Relaxed structures from a DFT study of EtSH adsorbed on AlN(10-10), with one OH on each top Al and one H on each top N

They can include metastable forms and reference structures, such as a clean host or a free molecule. Learned potentials proposed many of the starting structures, and made any amorphous part.

A slab (Al48C2H30N48O12S), relaxed in r2SCAN+rVV10 with the first 66 atoms held:
141
Lattice="10.556 0 0 -4.6852 8.7729 0 0 0 34" pbc="T T F"
H 3.759 1.331 5
H 6.495 2.793 5.001
H -1.322 4.256 5
H 1.415 5.717 5.001
H 4.154 7.18 5
H -3.665 8.642 5.001
O 1.744 0.235 5.521
O 4.482 1.697 5.521
O 7.219 3.159 5.521
O -0.599 4.622 5.521
O 2.139 6.083 5.521
O 4.877 7.546 5.521
H 8.129 1.276 6.295
H 0.311 2.738 6.295
H 3.049 4.2 6.295
H 5.787 5.662 6.295
H -2.032 7.125 6.295
H 0.706 8.587 6.295
Al 1.382 0.71 7.15
N 8.305 0.917 7.241
Al 4.12 2.172 7.15
N 0.487 2.38 7.241
Al 6.857 3.634 7.15
N 3.225 3.842 7.241
Al -0.961 5.096 7.15
N 5.963 5.304 7.241
Al 1.777 6.558 7.15
N -1.856 6.766 7.241
Al 4.515 8.021 7.15
N 0.882 8.228 7.241
Al 6.636 0.75 8.088
N 3.014 0.944 8.072
Al -1.182 2.212 8.088
N 5.751 2.406 8.072
Al 1.556 3.675 8.088
N 8.489 3.868 8.072
Al 4.293 5.137 8.088
N 0.671 5.33 8.072
Al -3.525 6.599 8.088
N 3.409 6.792 8.072
Al -0.787 8.061 8.088
N -4.409 8.254 8.072
N 6.924 0.212 9.869
Al 2.738 1.462 9.861
N -0.894 1.675 9.868
Al 5.475 2.924 9.861
N 1.844 3.137 9.868
Al -2.343 4.386 9.861
N 4.582 4.599 9.869
Al 0.395 5.848 9.861
N -3.237 6.061 9.869
Al 3.133 7.31 9.861
N -0.499 7.523 9.869
Al -4.685 8.772 9.861
Al 5.278 0.001 10.768
N 1.645 0.212 10.762
Al 8.015 1.463 10.768
N 4.383 1.675 10.762
Al 0.197 2.925 10.768
N 7.121 3.137 10.762
Al 2.935 4.387 10.768
N -0.697 4.599 10.762
Al 5.673 5.849 10.768
N 2.041 6.061 10.762
Al -2.145 7.311 10.768
N 4.778 7.523 10.762
Al 1.368 0.732 12.553
N 8.293 0.943 12.553
Al 4.105 2.194 12.553
N 0.477 2.407 12.56
Al 6.844 3.656 12.551
N 3.209 3.867 12.561
Al -0.972 5.118 12.553
N 5.952 5.331 12.555
Al 1.762 6.579 12.552
N -1.866 6.793 12.557
Al 4.502 8.043 12.551
N 0.867 8.253 12.556
N 5.753 2.404 13.447
N 3.409 6.792 13.448
Al 6.646 0.73 13.452
N 3.012 0.946 13.458
Al 9.383 2.193 13.454
Al 1.566 3.653 13.473
N -2.066 3.868 13.451
Al 4.306 5.119 13.451
N 0.673 5.328 13.458
Al -3.512 6.58 13.457
Al -0.777 8.043 13.46
N -4.407 8.252 13.452
Al -0.012 0.022 15.23
N 6.92 0.209 15.235
Al 2.725 1.483 15.241
N 9.656 1.672 15.234
Al 5.467 2.945 15.225
Al -2.351 4.405 15.231
N 4.59 4.604 15.231
Al 0.385 5.869 15.238
N -3.232 6.063 15.246
Al 3.122 7.33 15.227
N -0.501 7.524 15.248
N 1.839 3.139 15.277
N 1.656 0.189 16.086
N 4.399 1.652 16.076
N 7.137 3.109 16.075
N -0.684 4.577 16.087
N 2.058 6.035 16.083
N 4.792 7.497 16.075
Al 8.022 1.432 16.162
Al 0.186 2.894 16.186
Al 2.963 4.37 16.172
Al 5.686 5.83 16.156
Al -2.136 7.291 16.17
Al 0.603 8.753 16.161
H 1.452 0.532 17.033
H 4.215 2 17.024
H 6.941 3.446 17.024
H -0.899 4.928 17.028
H 1.871 6.395 17.026
H 4.588 7.841 17.02
O 8.172 0.839 17.787
O 0.249 2.25 17.784
O 3.34 3.889 17.799
O 5.877 5.267 17.79
O -1.938 6.722 17.799
O 0.811 8.204 17.793
H 4.152 4.285 18.15
H 8.906 1.225 18.281
H 6.579 5.661 18.32
H -1.251 7.14 18.33
H 1.55 8.606 18.267
H 0.525 2.727 18.584
H 0.784 5.635 18.991
H 2.359 3.605 19.539
H 3.162 6.103 19.623
C 1.112 5.55 20.03
H 2.127 7.451 20.119
C 2.346 6.394 20.288
S 1.362 3.787 20.437
H 0.277 5.867 20.657
H 2.69 6.274 21.315

A slab (Al48C2H30N48O12S), relaxed in r2SCAN+rVV10 with the first 66 atoms held:
141
Lattice="10.556 0 0 -4.6852 8.7729 0 0 0 34" pbc="T T F"
H 3.759 1.331 5
H 6.495 2.793 5.001
H -1.322 4.256 5
H 1.415 5.717 5.001
H 4.154 7.18 5
H -3.665 8.642 5.001
O 1.744 0.235 5.521
O 4.482 1.697 5.521
O 7.219 3.159 5.521
O -0.599 4.622 5.521
O 2.139 6.083 5.521
O 4.877 7.546 5.521
H 8.129 1.276 6.295
H 0.311 2.738 6.295
H 3.049 4.2 6.295
H 5.787 5.662 6.295
H -2.032 7.125 6.295
H 0.706 8.587 6.295
Al 1.382 0.71 7.15
N 8.305 0.917 7.241
Al 4.12 2.172 7.15
N 0.487 2.38 7.241
Al 6.857 3.634 7.15
N 3.225 3.842 7.241
Al -0.961 5.096 7.15
N 5.963 5.304 7.241
Al 1.777 6.558 7.15
N -1.856 6.766 7.241
Al 4.515 8.021 7.15
N 0.882 8.228 7.241
Al 6.636 0.75 8.088
N 3.014 0.944 8.072
Al -1.182 2.212 8.088
N 5.751 2.406 8.072
Al 1.556 3.675 8.088
N 8.489 3.868 8.072
Al 4.293 5.137 8.088
N 0.671 5.33 8.072
Al -3.525 6.599 8.088
N 3.409 6.792 8.072
Al -0.787 8.061 8.088
N -4.409 8.254 8.072
N 6.924 0.212 9.869
Al 2.738 1.462 9.861
N -0.894 1.675 9.868
Al 5.475 2.924 9.861
N 1.844 3.137 9.868
Al -2.343 4.386 9.861
N 4.582 4.599 9.869
Al 0.395 5.848 9.861
N -3.237 6.061 9.869
Al 3.133 7.31 9.861
N -0.499 7.523 9.869
Al -4.685 8.772 9.861
Al 5.278 0.001 10.768
N 1.645 0.212 10.762
Al 8.015 1.463 10.768
N 4.383 1.675 10.762
Al 0.197 2.925 10.768
N 7.121 3.137 10.762
Al 2.935 4.387 10.768
N -0.697 4.599 10.762
Al 5.673 5.849 10.768
N 2.041 6.061 10.762
Al -2.145 7.311 10.768
N 4.778 7.523 10.762
Al 1.367 0.73 12.552
N 8.294 0.945 12.559
Al 4.106 2.194 12.551
N 0.472 2.405 12.558
Al 6.845 3.656 12.553
N 3.214 3.868 12.554
Al -0.975 5.117 12.553
N 5.952 5.331 12.56
Al 1.763 6.58 12.551
N -1.871 6.79 12.56
Al 4.502 8.042 12.552
N 0.871 8.254 12.554
N 3.016 0.942 13.446
N 0.671 5.33 13.45
Al 6.646 0.731 13.455
Al -1.172 2.194 13.465
N 5.752 2.406 13.452
Al 1.567 3.657 13.452
N -2.067 3.869 13.458
Al 4.305 5.117 13.456
Al -3.514 6.578 13.468
N 3.41 6.79 13.45
Al -0.775 8.041 13.453
N 6.147 8.252 13.455
Al -0.012 0.023 15.233
N 6.922 0.21 15.239
Al 2.727 1.484 15.224
Al 5.464 2.945 15.233
N 1.848 3.14 15.231
Al -2.352 4.402 15.242
N 4.582 4.601 15.242
Al 0.384 5.866 15.231
Al 3.121 7.33 15.228
N -0.498 7.522 15.237
N 9.659 1.676 15.258
N 7.318 6.06 15.269
N 1.659 0.19 16.068
N 4.397 1.647 16.075
N 7.132 3.111 16.082
N -0.677 4.568 16.079
N 2.056 6.035 16.077
N 4.789 7.505 16.08
Al 8.016 1.436 16.169
Al 0.221 2.897 16.172
Al 2.944 4.362 16.16
Al 5.67 5.83 16.173
Al -2.129 7.3 16.166
Al 0.602 8.749 16.16
H 1.466 0.547 17.012
H 4.196 1.988 17.022
H 6.963 3.432 17.043
H -0.873 4.881 17.037
H 1.858 6.38 17.023
H 4.586 7.854 17.024
O 8.148 0.825 17.788
O 0.545 2.353 17.785
O 3.132 3.792 17.791
O 5.759 5.247 17.805
O -1.854 6.835 17.818
O 0.783 8.176 17.792
H 1.327 2.745 18.195
H -1.074 7.243 18.221
H 3.864 4.186 18.282
H 1.507 8.576 18.29
H 8.604 1.38 18.428
H 6.267 5.695 18.485
H 0.524 4.971 18.88
H -2.119 5.205 18.963
S 8.308 3.983 19.536
C 0.305 5.062 19.946
H -0.115 6.052 20.128
H -0.203 2.986 20.215
C -0.635 3.967 20.408
H 1.255 4.993 20.481
H -0.837 4.057 21.476

A slab (Al48C2H30N48O12S), relaxed in r2SCAN+rVV10 with the first 66 atoms held:
141
Lattice="10.556 0 0 -4.6852 8.7729 0 0 0 34" pbc="T T F"
H 3.759 1.331 5
H 6.495 2.793 5.001
H -1.322 4.256 5
H 1.415 5.717 5.001
H 4.154 7.18 5
H -3.665 8.642 5.001
O 1.744 0.235 5.521
O 4.482 1.697 5.521
O 7.219 3.159 5.521
O -0.599 4.622 5.521
O 2.139 6.083 5.521
O 4.877 7.546 5.521
H 8.129 1.276 6.295
H 0.311 2.738 6.295
H 3.049 4.2 6.295
H 5.787 5.662 6.295
H -2.032 7.125 6.295
H 0.706 8.587 6.295
Al 1.382 0.71 7.15
N 8.305 0.917 7.241
Al 4.12 2.172 7.15
N 0.487 2.38 7.241
Al 6.857 3.634 7.15
N 3.225 3.842 7.241
Al -0.961 5.096 7.15
N 5.963 5.304 7.241
Al 1.777 6.558 7.15
N -1.856 6.766 7.241
Al 4.515 8.021 7.15
N 0.882 8.228 7.241
Al 6.636 0.75 8.088
N 3.014 0.944 8.072
Al -1.182 2.212 8.088
N 5.751 2.406 8.072
Al 1.556 3.675 8.088
N 8.489 3.868 8.072
Al 4.293 5.137 8.088
N 0.671 5.33 8.072
Al -3.525 6.599 8.088
N 3.409 6.792 8.072
Al -0.787 8.061 8.088
N -4.409 8.254 8.072
N 6.924 0.212 9.869
Al 2.738 1.462 9.861
N -0.894 1.675 9.868
Al 5.475 2.924 9.861
N 1.844 3.137 9.868
Al -2.343 4.386 9.861
N 4.582 4.599 9.869
Al 0.395 5.848 9.861
N -3.237 6.061 9.869
Al 3.133 7.31 9.861
N -0.499 7.523 9.869
Al -4.685 8.772 9.861
Al 5.278 0.001 10.768
N 1.645 0.212 10.762
Al 8.015 1.463 10.768
N 4.383 1.675 10.762
Al 0.197 2.925 10.768
N 7.121 3.137 10.762
Al 2.935 4.387 10.768
N -0.697 4.599 10.762
Al 5.673 5.849 10.768
N 2.041 6.061 10.762
Al -2.145 7.311 10.768
N 4.778 7.523 10.762
Al 1.368 0.731 12.551
N 8.293 0.944 12.556
Al 4.107 2.193 12.552
N 0.475 2.406 12.557
Al 6.845 3.656 12.552
N 3.213 3.868 12.557
Al -0.974 5.118 12.553
N 5.95 5.33 12.557
Al 1.764 6.58 12.553
N -1.867 6.792 12.559
Al 4.501 8.042 12.552
N 0.87 8.254 12.559
N 3.016 0.94 13.449
N 6.147 8.254 13.45
Al 6.648 0.732 13.458
Al -1.171 2.194 13.457
N 5.753 2.406 13.45
Al 1.566 3.657 13.455
N -2.065 3.868 13.454
Al 4.304 5.118 13.458
N 0.671 5.331 13.454
Al -3.514 6.579 13.457
N 3.41 6.792 13.453
Al -0.774 8.039 13.463
Al 10.545 0.019 15.229
N 6.927 0.215 15.245
Al 2.727 1.482 15.226
N -0.894 1.674 15.244
Al 5.466 2.946 15.229
N 1.845 3.136 15.24
Al -2.353 4.409 15.236
N 4.58 4.599 15.247
Al 0.388 5.866 15.238
N 7.317 6.062 15.242
Al 3.123 7.331 15.233
N -0.497 7.523 15.258
N 1.66 0.188 16.072
N 4.395 1.653 16.069
N 7.135 3.112 16.079
N -0.681 4.57 16.081
N 2.06 6.034 16.077
N 4.794 7.499 16.079
Al 8.027 1.442 16.166
Al 0.21 2.9 16.158
Al 2.944 4.36 16.164
Al 5.682 5.825 16.167
Al -2.141 7.288 16.169
Al 0.606 8.759 16.169
H 1.461 0.533 17.018
H 4.201 1.992 17.018
H 6.932 3.458 17.024
H -0.846 4.903 17.038
H 1.862 6.349 17.035
H 4.596 7.839 17.027
O 8.23 0.891 17.801
O 0.436 2.333 17.787
O 3.125 3.769 17.792
O 5.88 5.262 17.797
O -2.004 6.727 17.803
O 0.83 8.272 17.816
H 1.19 2.729 18.241
H 8.958 1.266 18.308
H 3.797 4.198 18.334
H 6.602 5.663 18.296
H -1.239 6.996 18.321
H 1.594 8.645 18.273
S 1.051 5.711 19.47
H -1.066 3.612 19.575
H 0.293 6.642 20.073
H 1.333 3.536 20.289
C -0.782 3.914 20.583
C 0.673 4.344 20.613
H -1.437 4.728 20.898
H -0.943 3.067 21.256
H 0.991 4.631 21.616
